We ran optB88-vdW on the (100) surface of Hg4ZnTe5 [Imm2] (9.0 Å film) and found that its valence band maximum below the vacuum level is 5.1 eV.